Within HSE06+D3(BJ), a freestanding sheet of Nb₂PdTe₆ (C2/m) (2-layer stack) is found to have an electronic DOS in a window of about ±0.2 eV centered on the Fermi energy of 0.211 states/eV per atom.